First-principles data

wurtzite ZnO containing 33.3 at.% magnesium relative to total cations, fully relaxed, one Zn32Mg16O48 SQS, uniform switching through the layered hexagonal (P6_3/mmc) structure; DFT (LDA) (remark: the same calculation in r2SCAN+rVV10 missed its lab check; real films switch at far lower fields); forward-switching intrinsic Ec, from the steepest gradient of the energy–polarization path: 13.1 MV/cm; Ec,int from the path's maximum slope, backward direction: 12.8 MV/cm
amorphous InGaZnO_x (In/Ga/Zn molar ratio 4/2/3), In atom (bonded to 5 O; 3.25 Å from the defect) at interstitial H (charge +1; as a hydroxyl; nearest metals Zn at 2.2 Å, Zn at 2.6 Å, In at 2.6 Å, In at 2.7 Å and In at 2.8 Å); LAK on r2SCAN geometries (remark: such values missed their lab check, which had only other elements; a learned potential made the glass); ¹¹⁵In quadrupole coupling C_Q (eQV_zz/h): 166 MHz
low-cristobalite SiO2 (101) facet terminated by single silanols at 4.9/nm², C atom (in C6H6N; bonded to H and 2 C; one of 5 alike) of the adsorbed product of the step OH* + aniline → NHPh* + H2O, coverage = 0.61/nm2; HSE06 ΔSCF on r2SCAN+rVV10 geometries (remark: its lab check passed, but had no case like this; the product may have lower forms); C 1s binding energy (referenced to the vacuum level of the adsorbate-free surface, calibrated to one measured line): 289.96 eV
Al–Ce co-doped polar o-phase ZrO2 (Pca2_1) with Al on 6.25% and Ce on 3.12% of cation sites, compensated by vacancies on 1.56% of O sites, unstressed, one Zr29Al2CeO63 SQS, uniform polarization inversion, SA-type oxygen displacement across the cation planes, Pbcm structure on the path; DFT (LDA) (remark: the same calculation in r2SCAN+rVV10 missed its lab check; real films switch at far lower fields); forward-switching intrinsic Ec, from the steepest gradient of the energy–polarization path: 13.8 MV/cm; Ec,int from the path's maximum slope, backward direction: 13.4 MV/cm
alpha-MoSi2 (I4/mmm), Mg_{Mo}; RPBE (remark: not checked against measurements); lowest eigenvalue of the elastic dipole tensor (positive for lattice expansion): 7.0 eV; P2, elastic dipole tensor eigenvalue with P1 ≤ P2 ≤ P3 (positive for expansion): 8.2 eV; elastic dipole tensor, max. principal value (> 0 for expansion): 8.2 eV
amorphous InGaZnO_x (In/Ga/Zn molar ratio 1/1/4), O atom (bonded to 1 In, 1 Ga and 1 Zn; 3.21 Å from the defect) at an O vacancy holding one H (charge -1; as H on metal; the missing O was bonded to 2 Ga and 1 Zn; nearest metals Ga at 1.8 Å, Zn at 1.9 Å, Ga at 2.7 Å, Ga at 3.1 Å and Ga at 3.4 Å); HSE06 on r2SCAN geometries (remark: such values missed their lab check; a learned potential made the glass; it may ionize in a larger cell; metals trap two of the electrons, and in HSE06 such forms are almost never as stable as charge +1); ¹⁷O C_Q: 5.49 MHz
gas-phase reaction Hf(MeCp)(NMe2)3 → Hf(MeCp)H(NMe2)2 + MeN=CH2; ωB97M(2)//PBE0-D3(BJ) (remark: not checked against measurements); single-step barrier height in enthalpy at 298 K: 189.2 kJ mol⁻¹
ZnO(0001) (wurtzite, hydroxylated, 5.6 bridging OH/nm²), C atom (in C4H10Ga; bonded to 2 H, C and Ga; one of 2 alike) of the adsorbed product of the step O-H* + GaEt3 → O-GaEt2* + C2H6, coverage = 0.92/nm2; r2SCAN+rVV10 (remark: the slab has an unscreened polarization field; the product may have lower forms); C–H bond length: 1.09 angstrom; C–C bond length: 1.53 angstrom; C–Ga bond length: 1.98 angstrom; height along the surface normal, measured from the adsorbate-free slab's topmost heavy atom: 2.6 angstrom
reaction AlCpI2* → AlCpI* + I* on Al-terminated Al3Ti(110); optB88-vdW//rev-vdW-DF2 (remark: this method puts whole depositions too far uphill); ΔE_rxn (species adsorbed separately): 0.05 eV
gas-phase dissociative ionization e⁻ + ZnCl2(PMe3) → ZnCl(PMe3) + Cl⁺ + 2 e⁻; B2GP-PLYP-D3(BJ)//ωB97X-D3(BJ) (remark: not checked against measurements); reaction threshold energy from thermochemistry at 0 K: 17.53 eV
pristine Al(111), C atom (in C2H5; bonded to 3 H and C) of reacted ZnEt2 (split into C2H5Zn (on Al) and C2H5 (on Al)), coverage = 0.91/nm2; r2SCAN ΔSCF on r2SCAN+rVV10 geometries (remark: not checked against measurements; other products may be lower); binding-energy shift of the C 1s XPS peak, vacuum-referenced by adding the adsorbate-free surface's work function, relative to C attached to 3 H and one C in gas-phase ZnEt2: -1.93 eV; initial-state part of the C 1s shift (relative to C bonded to 3 H and C in gaseous ZnEt2, after adding the adsorbate-free surface's work function): 0.13 eV; final-state (screening) part of the C 1s shift (relative to C bonded to 3 H and C in gaseous ZnEt2, after adding the adsorbate-free surface's work function): -2.06 eV
adsorbed Rh(CO)2 on Al/Rh-terminated RhAl(110); rev-vdW-DF2; closest Rh(ads)–Al(surf) contact: 2.38 angstrom; shortest bond from adsorbate Rh to surface Rh: 2.76 angstrom; closest C(ads)–Rh(surf) contact: 2.04 angstrom; r(Rh–C) within the adsorbate: 2.03 angstrom; r(C–O) within the adsorbate: 1.17 angstrom